Simulation summary

r2SCAN meta-GGA predicts that a cadmium-on-iridium substitution in L10 VIr (substituted fraction x = 1/16) has a substitutional energy of 1.71 eV.